Computed values

amorphous SiO₂ with 4.1 OH/nm², MoO2Cl2 adsorbed on a full inhibitor layer of (dimethylamino)dimethyl(octyl)silane (bound by SiMe2(nOct)(NMe2) + H* → SiC10H23* + C2H7N; 2.8 per nm²), less one molecule per cell,, cell footprint 1.45 nm² by HSE06-D3(BJ)//r²SCAN+rVV10 (remark: not checked against measurements; one patch of a glass that a learned potential made; the reference layer relaxed to a lower form; the slab has a lower form) → E_ads of the molecule (negative = bound) -0.77 eV